r2SCAN+rVV10//rev-vdW-DF2 predicts that cyclo[C(CCH₂)CHCH(O)CHCHCH]* → cyclo[C(CCH)CHCH(O)CHCHCH]* + H* on Mo(111) (remark: the same calculation in rev-vdW-DF2 missed its lab check) has an activation barrier from the adsorbed reactant of 0.37 eV.
rev-vdW-DF2 gives the reaction RuO(chd)* → Ru(chd)* + O* on Ru(10-11) (chd: 1,3-cyclohexadiene) (remark: this method missed its lab check) an activation barrier from the adsorbed reactant of 0.39 eV.
rev-vdW-DF2 gives dissociation of H from adsorbed AlH₃(N(CH₃)₃), leaving AlH₂(N(CH₃)₃)* with H* also adsorbed, at Ir(111) (remark: this method missed its lab check; it probably has a faster way to split) an activation barrier from the adsorbed reactant of 0.11 eV and an energy of the transition state relative to the gas-phase reactant of -4.38 eV.
r2SCAN+rVV10//rev-vdW-DF2 predicts that the decomposition of surface-bound HCOOH to surface-bound COOH and hydrogen adatom on Rh(111) (remark: the same calculation in rev-vdW-DF2 missed its lab check; the saddle is mainly another motion than the bond's breaking; the slab's lower magnetic state isn't used) has an activation barrier from the adsorbed reactant of 0.41 eV and an energy of the transition state relative to the gas-phase reactant of -0.53 eV.
r2SCAN+rVV10//rev-vdW-DF2 predicts that cyclo[C(CC)CCHCHCH]* → CCHCHCHCCC* on the Al/Ni-terminated (110) surface of NiAl (remark: the same calculation in rev-vdW-DF2 missed its lab check) has an activation barrier from the adsorbed reactant of 1.51 eV.
r2SCAN+rVV10//rev-vdW-DF2 predicts that SiBrN(CH₃)₂* → N(CH₃)₂* + SiBr* on Si-terminated C54-TiSi₂(111) (remark: the same calculation in rev-vdW-DF2 missed its lab check) has an activation barrier from the adsorbed reactant of 0.61 eV.
optB88-vdW//rev-vdW-DF2 predicts that COOH* → CO₂* + H* on Ni/Si-terminated NiSi(111) (remark: the same calculation in rev-vdW-DF2 missed its lab check) has an activation barrier from the adsorbed reactant of 0.70 eV.
rev-vdW-DF2 gives the decomposition of surface-bound CH₃CCH to surface-bound CH₃CC and hydrogen adatom on Cu(111) (remark: this method missed its lab check) an activation barrier from the adsorbed reactant of 1.57 eV and an energy of the transition state relative to the gas-phase reactant of 0.21 eV.